Calculated properties

crystal	case	functional	remark	result
amorphous oxide with a metal composition of In:Ga:Zn = 2:3:1	O atom (bonded to 1 In and 3 Ga; 3.99 Å from the defect) at an O vacancy (charge +2; the missing O was bonded to 2 In and 2 Ga; nearest metals Ga at 2.2 Å, In at 2.4 Å, In at 2.5 Å, Ga at 3.0 Å and Ga at 3.3 Å)	r²SCAN	such values missed their lab check; a learned potential made the glass	quadrupole coupling C_Q of ¹⁷O 2.98 MHz; field-gradient asymmetry η 0.36
antimonselite (Sb2Se3)	Mg_i defect, atoms exchanged with reservoirs of the pure elements	HSE	a lower state may be missing; not checked against measurements	formation energy with Fermi level in mid gap -1.43 eV; most stable charge with Fermi level in mid gap 2 e; formation energy with Fermi level at valence band top (charge +2) -2.87 eV